crystal	space group	theory	result
rhombohedral Bi2ZnZrO6 (bismuth zinc zirconium oxide)	R3	DFT (r2SCAN)	band gap pressure coefficient -8.7 meV/GPa; computed V(dE_g/dV) 0.67 eV; computed logarithmic volume derivative of the minimum direct bandgap 1.48 eV; incompressibility K 76.7 GPa
triclinic YPSe4	P-1	r2SCAN+rVV10	band gap pressure coefficient -136 meV/GPa; computed V(dE_g/dV) 2.53 eV; computed logarithmic volume derivative of the minimum direct bandgap 2.58 eV; incompressibility K 18.6 GPa
tetragonal Fr2NbOCl5	I4mm	r2SCAN+rVV10	band gap pressure coefficient -65.3 meV/GPa; computed V(dE_g/dV) 0.98 eV; computed logarithmic volume derivative of the minimum direct bandgap 0.94 eV; incompressibility K 15.0 GPa
RbO3	P21/c	DFT (r2SCAN)	band gap pressure coefficient -19.5 meV/GPa; computed V(dE_g/dV) 0.36 eV; computed logarithmic volume derivative of the minimum direct bandgap 0.14 eV; slope of ln(magnetic moment) vs. ln(volume) 0.06; incompressibility K 18.4 GPa